Relaxed structures from a DFT study of gaseous ZrH(vinyl)3; name: hydridotrivinylzirconium

They can include metastable forms and fragments. An ion may have rearranged or come apart. Learned potentials proposed many of the starting structures.

The neutral form of ZrH(vinyl)3 (6 C, 10 H and 1 Zr atoms, singlet), relaxed in ωB97X-D3(BJ):
17
pbc="F F F"
Zr 0.035 0.015 -0.024
H 1.506 0.692 -0.999
C 1.545 -1.982 0.375
C 0.305 -1.945 0.879
H 2.292 -2.78 0.475
H 1.954 -1.132 -0.239
H -0.093 -2.77 1.476
C 0.346 2.092 1.396
C -0.623 1.21 1.67
H 1.05 1.94 0.531
H 0.584 3.023 1.928
H -1.306 1.355 2.511
C -1.194 0.212 -2.232
C -1.814 -0.248 -1.138
H -0.112 0.524 -2.206
H -1.61 0.346 -3.24
H -2.864 -0.552 -1.163

The cation of ZrH(vinyl)3 (6 C, 10 H and 1 Zr atoms, charge +1, doublet), relaxed in ωB97X-D3(BJ):
17
pbc="F F F"
Zr 0.199 0.63 -0.169
H 1.784 0.944 -1.032
C 0.634 -1.628 0.277
C -0.747 -1.631 0.051
H 1.038 -2.061 1.195
H 1.348 -1.553 -0.563
H -1.397 -1.949 0.873
C 0.997 1.865 1.783
C -0.266 2.018 1.358
H 1.742 1.206 1.25
H 1.488 2.343 2.639
H -0.975 2.676 1.867
C -0.798 -0.385 -2.139
C -1.412 -1.037 -1.074
H 0.264 -0.553 -2.393
H -1.398 0.084 -2.923
H -2.503 -0.968 -0.998

The anion of ZrH(vinyl)3 (6 C, 10 H and 1 Zr atoms, charge -1, doublet), relaxed in ωB97X-D3(BJ):
17
pbc="F F F"
Zr 0.248 0.348 0.099
H 1.879 1.002 -0.734
C 0.319 -2.849 0.551
C 0.635 -1.638 1.072
H -0.217 -2.942 -0.406
H 0.577 -3.809 1.032
H 1.161 -1.692 2.047
C 0.584 2.32 1.737
C -0.55 1.578 1.727
H 1.467 2.042 1.109
H 0.767 3.248 2.3
H -1.379 1.885 2.38
C -0.829 0.281 -2.881
C -1.152 -0.127 -1.633
H 0.152 0.729 -3.102
H -1.504 0.199 -3.751
H -2.161 -0.575 -1.547

The neutral form of ZrH(vinyl)2 (4 C, 7 H and 1 Zr atoms, doublet), relaxed in ωB97X-D3(BJ):
12
pbc="F F F"
Zr 0.06 -0.257 0.009
H 0.488 -2.1 0.074
C 0.633 0.139 2.394
C -0.429 0.757 1.866
H 1.066 0.274 3.382
H 1.191 -0.663 1.85
H -0.946 1.514 2.445
C -0.592 -0.316 -2.387
C 0.082 0.74 -1.92
H -0.75 -1.242 -1.781
H -1.026 -0.452 -3.375
H 0.224 1.606 -2.557

The cation of ZrH(vinyl)2 (4 C, 7 H and 1 Zr atoms, charge +1, singlet), relaxed in ωB97X-D3(BJ):
12
pbc="F F F"
Zr 0.856 -0.009 -0.162
H 1.45 -1.71 0.082
C 0.512 0.98 2.085
C -0.473 0.368 1.434
H 0.467 1.536 3.017
H 1.57 0.982 1.711
H -1.492 0.345 1.799
C -0.689 -0.842 -1.773
C -0.04 0.29 -2.041
H -0.498 -1.456 -0.848
H -1.441 -1.355 -2.366
H -0.222 0.871 -2.937

The anion of ZrH(vinyl)2 (4 C, 7 H and 1 Zr atoms, charge -1, singlet), relaxed in ωB97X-D3(BJ):
12
pbc="F F F"
Zr 0.559 0.201 -0.24
H 2.462 -0.379 -0.256
C 0.266 -1.003 2.331
C -0.629 -0.252 1.671
H 1.264 -1.204 1.91
H 0.105 -1.486 3.3
H -1.592 -0.111 2.167
C -0.231 1.361 -1.886
C -0.422 -0.181 -1.88
H -1.16 1.951 -1.844
H 0.433 1.778 -2.661
H -1.057 -0.677 -2.613
